Simulation summary

With r²SCAN, we obtain for a Zn atom (bonded to 4 O; 3.71 Å from the defect) at an O vacancy (charge 0; the missing O was bonded to 1 In and 3 Zn; nearest metals Zn at 1.6 Å, Zn at 1.8 Å, In at 1.9 Å, Zn at 2.5 Å and Ga at 3.3 Å) in InGaZnO4 with an amorphous structure (remark: such values missed their lab check; a learned potential made the glass) a quadrupole coupling C_Q of ⁶⁷Zn of 22.1 MHz and a field-gradient asymmetry η of 0.41. Calculations on a Zn atom (with a share of the trapped electrons; neighbours O at 1.98, 2.00 and 2.09 Å; nearest metal In at 2.58 Å; 1.82 Å from the defect) at an O vacancy (charge 0; the missing O was bonded to 3 In and 1 Zn; nearest metals In at 1.7 Å, Zn at 1.8 Å, In at 2.2 Å, In at 3.0 Å and In at 3.3 Å) in amorphous In-Zn oxide (In:Zn = 2:1) with r²SCAN (remark: such values missed their lab check; a learned potential made the glass; it may ionize in a larger cell) yield a quadrupole coupling C_Q of ⁶⁷Zn of -21.5 MHz and a field-gradient asymmetry η of 0.14. Calculations on a Zn atom (bonded to 5 O at 1.89 to 2.49 Å) in amorphous mixed oxide of indium, gallium and zinc in the atomic proportions 5:1:6 (quenched sample no. 3, free of defects) with LAK on r2SCAN geometries (remark: such values missed their lab check; a learned potential made the glass) yield a quadrupole coupling C_Q of ⁶⁷Zn of 33.2 MHz. Calculations on a Zn atom (bonded to 4 O; 2.22 Å from the defect) at interstitial H (charge -1; as a hydroxyl; nearest metals Zn at 2.2 Å, In at 2.4 Å, Zn at 2.5 Å, In at 2.6 Å and Zn at 2.6 Å) in amorphous indium zinc oxide with an atomic In:Zn ratio of 1:3 with r²SCAN (remark: such values missed their lab check; a learned potential made the glass; it may ionize in a larger cell; metals trap two of the electrons, and in HSE06 such forms are almost never as stable as charge +1; includes a lasting rearrangement of the glass) yield a quadrupole coupling C_Q of ⁶⁷Zn of -14.3 MHz and a field-gradient asymmetry η of 0.50. With r²SCAN, we obtain for a Zn atom (neighbours O at 1.97, 1.98, 2.00 and 2.16 Å; nearest metal Zn at 2.83 Å; 2.3 Å from the defect) at an O vacancy (charge +2; the missing O was bonded to 2 In and 2 Zn; nearest metals Zn at 2.3 Å, In at 2.5 Å, Zn at 2.6 Å, In at 3.1 Å and In at 3.3 Å) in amorphous mixed oxide of indium, gallium and zinc in the atomic proportions 4:2:3 (remark: such values missed their lab check; a learned potential made the glass; the sign means little, as η is near 1) a quadrupole coupling C_Q of ⁶⁷Zn of -12.2 MHz and a field-gradient asymmetry η of 0.90. With r2SCAN with semicore states, we obtain for a Zn atom (bonded to 4 O at 1.90 to 2.12 Å) in amorphous In-Ga-Zn oxide (In:Ga:Zn = 1:1:2) (defect-free, quenched sample 3) (remark: such values missed their lab check; a learned potential made the glass) a quadrupole coupling C_Q of ⁶⁷Zn of -24.0 MHz. With r2SCAN with semicore states, we obtain for a Zn atom (bonded to 4 O at 1.87 to 2.12 Å) in amorphous mixed oxide of indium, gallium and zinc in the atomic proportions 2:1:1 (quenched sample no. 7, free of defects) (remark: such values missed their lab check; a learned potential made the glass) a quadrupole coupling C_Q of ⁶⁷Zn of -33.3 MHz. With HSE06 on r2SCAN geometries, we obtain for a Zn atom (bonded to 4 O at 1.94 to 2.21 Å) in amorphous In-Ga-Zn oxide (In:Ga:Zn = 2:1:3) (defect-free, quenched sample 1) (remark: such values missed their lab check; a learned potential made the glass) a quadrupole coupling C_Q of ⁶⁷Zn of 28.7 MHz. With LAK on r2SCAN geometries, we obtain for a Zn atom (bonded to 4 O at 1.93 to 2.07 Å) in amorphous In-Ga-Zn oxide (In:Ga:Zn = 1:3:6) (defect-free, quenched sample 1) (remark: such values missed their lab check; a learned potential made the glass) a quadrupole coupling C_Q of ⁶⁷Zn of -17.8 MHz. Calculations on a Zn atom (bonded to 4 O; 3.60 Å from the defect) at an O vacancy holding one H (charge -1; as H on metal; the missing O was bonded to 4 Zn; nearest metals Zn at 1.1 Å, Zn at 1.6 Å, Zn at 2.2 Å, Zn at 3.2 Å and Zn at 3.3 Å) in amorphous mixed oxide of indium, gallium and zinc in the atomic proportions 1:1:4 with HSE06 on r2SCAN geometries (remark: such values missed their lab check; a learned potential made the glass; metals trap two of the electrons, and in HSE06 such forms are almost never as stable as charge +1; includes a lasting rearrangement of the glass; the sign means little, as η is near 1) yield a quadrupole coupling C_Q of ⁶⁷Zn of 28.2 MHz. With r²SCAN, we obtain for a Zn atom (bonded to 4 O; 3.78 Å from the defect) at interstitial H (charge -1; as H on metal; nearest metals Ga at 1.7 Å, Ga at 2.0 Å, Ga at 2.5 Å, Zn at 2.9 Å and Ga at 3.1 Å) in amorphous Ga-Zn oxide (Ga:Zn = 5:1) (remark: such values missed their lab check; a learned potential made the glass; usually not the lowest form at this charge) a quadrupole coupling C_Q of ⁶⁷Zn of 38.4 MHz and a field-gradient asymmetry η of 0.83. Calculations on a Zn atom (neighbours O at 1.98, 2.00, 2.09 and 2.33 Å; H at 1.67 Å; nearest metal Ga at 2.99 Å; 1.67 Å from the defect) at an O vacancy holding one H (charge -1; as H on metal; the missing O was bonded to 2 In, 1 Ga and 1 Zn; nearest metals Ga at 1.9 Å, Zn at 1.9 Å, In at 2.1 Å, In at 2.3 Å and In at 3.7 Å) in amorphous mixed oxide of indium, gallium and zinc in the atomic proportions 3:1:2 with HSE06 on r2SCAN geometries (remark: such values missed their lab check; a learned potential made the glass; metals trap two of the electrons, and in HSE06 such forms are almost never as stable as charge +1) yield a quadrupole coupling C_Q of ⁶⁷Zn of 20.5 MHz and a field-gradient asymmetry η of 0.62. With HSE06 on r2SCAN geometries, we obtain for a Zn atom (bonded to 4 O; 2.80 Å from the defect) at interstitial H (charge +1; as a hydroxyl; nearest metals Zn at 2.4 Å, Zn at 2.6 Å, Zn at 2.6 Å, Zn at 2.6 Å and Zn at 2.7 Å) in amorphous gallium zinc oxide with an atomic Ga:Zn ratio of 1:5 (remark: such values missed their lab check; a learned potential made the glass; the sign means little, as η is near 1) a quadrupole coupling C_Q of ⁶⁷Zn of 18.0 MHz. With LAK on r2SCAN geometries, we obtain for a Zn atom (bonded to 4 O at 1.88 to 2.03 Å) in amorphous indium zinc oxide with an atomic In:Zn ratio of 1:2 (quenched sample no. 2, free of defects) (remark: such values missed their lab check; a learned potential made the glass; the sign means little, as η is near 1) a quadrupole coupling C_Q of ⁶⁷Zn of -23.4 MHz. With LAK on r2SCAN geometries, we obtain for a Zn atom (bonded to 4 O; 3.74 Å from the defect) at interstitial H (charge -1; as a hydroxyl; nearest metals In at 2.4 Å, In at 2.7 Å, In at 2.7 Å, In at 2.7 Å and In at 2.8 Å) in amorphous indium zinc oxide with an atomic In:Zn ratio of 5:1 (remark: such values missed their lab check; a learned potential made the glass; it may ionize in a larger cell; metals trap two of the electrons, and in HSE06 such forms are almost never as stable as charge +1) a quadrupole coupling C_Q of ⁶⁷Zn of -25.3 MHz. Calculations on a Zn atom (bonded to 5 O; 3.66 Å from the defect) at an O vacancy holding one H (charge -1; as H on metal; the missing O was bonded to 4 Zn; nearest metals Zn at 1.8 Å, Zn at 1.9 Å, Zn at 2.4 Å, Zn at 2.6 Å and Zn at 3.2 Å) in amorphous indium zinc oxide with an atomic In:Zn ratio of 1:5 with LAK on r2SCAN geometries (remark: such values missed their lab check; a learned potential made the glass; it may ionize in a larger cell; metals trap two of the electrons, and in HSE06 such forms are almost never as stable as charge +1) yield a quadrupole coupling C_Q of ⁶⁷Zn of -13.2 MHz. Calculations on a Zn atom (bonded to 4 O at 1.97 to 2.03 Å) in amorphous mixed oxide of indium, gallium and zinc in the atomic proportions 2:1:2 (quenched sample no. 2, free of defects) with LAK on r2SCAN geometries (remark: such values missed their lab check; a learned potential made the glass) yield a quadrupole coupling C_Q of ⁶⁷Zn of 13.1 MHz. With HSE06 on r2SCAN geometries, we obtain for a Zn atom (bonded to 5 O; 3.88 Å from the defect) at interstitial H (charge +1; as a hydroxyl; nearest metals Zn at 2.3 Å, Zn at 2.6 Å, In at 2.6 Å, In at 2.6 Å and Ga at 2.8 Å) in amorphous mixed oxide of indium, gallium and zinc in the atomic proportions 5:1:3 (remark: such values missed their lab check; a learned potential made the glass; the sign means little, as η is near 1) a quadrupole coupling C_Q of ⁶⁷Zn of 19.3 MHz.